First-principles data

Task: estimate the r²SCAN+rVV10 result for the (120) surface of HfTi3N2 (space group Amm2).
Answer: surface energy 2.6 J/m²

Task: estimate the r2SCAN result for the (3-1-21) surface of LiAu3Ga3 (space group R-3).
Answer: surface energy 0.8 J/m²

Task: estimate the the study of doping limits (r²SCAN, against HSE06's band edges) result for Ga<sub>4</sub>Nd<sub>3</sub>LaO<sub>12</sub> (space group Pm, No. 6).
Answer: n-type doping limit below the conduction-band bottom 1.09 eV and p-type doping limit above the valence-band top 1.15 eV

Task: estimate the r2SCAN result for Mg<sub>4</sub>BaGe<sub>3</sub> (space group P4/mmm, No. 123).
Answer: bulk modulus 52 GPa

Task: estimate the r2SCAN result for HfRhGa (space group Pnma).
Answer: magnetic moment 0.0 μB per atom

Q: What does learned potential, on a structure that it relaxed and DFT didn't give for Pt<sub>5</sub>Mn (131) (space group Cmmm, No. 65) (slab: large)?
A: The adsorption energy of H by a learned potential, on a structure that it relaxed and DFT didn't is -0.57 eV, the adsorption energy of CH3 by a learned potential, on a structure that it relaxed and DFT didn't is 0.32 eV and the adsorption energy of H less that of CH3 by a learned potential, on a structure that it relaxed and DFT didn't is -0.89 eV.

Task: estimate the r²SCAN+rVV10 result for ZnBiO<sub>3</sub> (space group R3, No. 146).
Answer: volume 13 Å³ per atom

Task: estimate the r2SCAN result for Mg<sub>6</sub>Se<sub>5</sub>S (space group C2/m, No. 12).
Answer: bulk modulus 68 GPa

Task: estimate the r2SCAN result for boron at an interstitial site (B<sub>i</sub>) in Pd<sub>3</sub>Ni<sub>8</sub>As<sub>4</sub> (space group Fm-3m, No. 225).
Answer: binding energy of one added B atom -1.19 eV, volume that one added B atom takes up 9.2 Å³ and change of the cell's net moment with one B atom added 0.00 μB

Q: What does derived from the study of a defect (r²SCAN, against HSE06's band edges), and from the study of self-trapping (r²SCAN, with the carrier's self-interaction removed) give for double perovskite YBa<sub>2</sub>SbO<sub>6</sub> (space group Fm-3m, No. 225)?
A: The cost of replacing a hole by a proton is -0.98 eV.

Task: estimate the r2SCAN result for InSeS (space group P2<sub>1</sub>/c, No. 14).
Answer: electronic permittivity by r2SCAN 8.42

Q: What does r2SCAN give for Sc<sub>2</sub>La<sub>2</sub>Si<sub>2</sub>O (space group I4/mmm, No. 139)?
A: The bulk modulus is 82 GPa.

Q: What does r2SCAN give for BiErO<sub>3</sub> (space group Ibca, No. 73)?
A: The density is 8.96 g/cm³ and the energy above competing phases is 71 meV/atom.

Task: estimate the r2SCAN result for AlYSe<sub>3</sub> (100) (space group Pm, No. 6) (remark: may be polar).
Answer: surface energy 0.3 J/m²

Task: estimate the r2SCAN result for W<sub>2</sub>Si (space group I4/mcm, No. 140).
Answer: shear modulus 145 GPa and Young's modulus 375 GPa

Task: estimate the the study of doping limits (r²SCAN, against HSE06's band edges) result for Sr2TmTaO6 (space group P21/c).
Answer: n-type doping limit below the conduction-band bottom 0.37 eV and p-type doping limit above the valence-band top 1.52 eV

Task: estimate the PBEsol result for Ti<sub>2</sub>Si (space group I4/mcm, No. 140).
Answer: volume 15 Å³ per atom

Q: What does DD-RSH-CAM with spin-orbit coupling give for Al<sub>8</sub>In<sub>3</sub>BP<sub>12</sub> (space group P1, No. 1)?
A: The calculated band gap is 2.3 eV.

Q: What does r2SCAN give for V<sub>5</sub>TiC<sub>6</sub> (131) (space group C2/m, No. 12)?
A: The work function is 4.1 eV.

Q: What does r2SCAN give for tribarium silicate (Ba<sub>3</sub>SiO<sub>5</sub>) (space group I4/mcm, No. 140)?
A: The magnetic moment is 0.0 μB per atom.

Task: estimate the HSE06 result for cesium thiocyanate (CsSCN) (space group Pnma, No. 62).
Answer: calculated band gap 5.5 eV

Task: estimate the PBEsol result for ZrSc<sub>4</sub>Y (space group Amm2, No. 38).
Answer: magnetic moment 0.0 μB per atom

Q: What does r2SCAN give for helium at an interstitial site (He<sub>i</sub>) in chromium phosphide (CrP) (space group Pnma, No. 62)?
A: The binding energy of one added He atom is -3.03 eV, the volume that one added He atom takes up is 11.4 Å³ and the change of the cell's net moment with one He atom added is 0.05 μB.

Q: What does the study of adsorption in HSE06 (starting from r²SCAN's structures) give for Ti<sub>3</sub>GeO<sub>8</sub> (100) (space group Cmmm, No. 65) (slab: large)?
A: The adsorption energy of CO by HSE06 is -0.42 eV.